Simulation summary

When Ni2N (dinickel nitride) (space group Pnnm, No. 58) is calculated with GGA-PBEsol, the mean atomic volume is 9.3 A^3/atom.
When Ca2ZrSiO6 (space group P4/mmm, No. 123) ((1+1) SL) is calculated with r²SCAN, the mean atomic volume is 11.7 A^3/atom.
When Zr3Ta3AlIr (space group R32, No. 155) ((2+2) SL) is calculated with GGA-PBEsol, the mean atomic volume is 18.3 A^3/atom.
We ran GGA-PBEsol on VFe2Ni2 (space group C2/m) (remark: not the ground state; doubtful) and found that its mean atomic volume is 10.9 A^3/atom.